{"compound": "Heusler FeCo₂Ga", "system": "(110) facet, thickness t = 8.0 Å", "method": "r²SCAN", "surface energy per unit area [J m-2]": 2.22}
{"compound": "triclinic Au₄In₄Te₃Se₅", "space_group": "P1, No. 1", "method": "HSE", "theoretical bandgap [eV]": 2.12}
{"compound": "tetragonal TiTa₂Mo₅", "space_group": "I4/mmm, No. 139", "system": "neutral titanium-on-tantalum antisite defect (Ti(Ta)), 32 atoms/cell", "method": "r²SCAN", "mean radial displacement of the defect's first coordination shell (positive outward) [Å]": -0.004, "maximum host-atom displacement Δr_max [Å]": 0.015}
{"compound": "orthorhombic Ta₂Rh₂GaAl", "space_group": "Amm2, No. 38", "method": "optB88-vdW", "electronic density of states near the Fermi level (within about 0.4 eV) [states/eV per atom]": 0.502}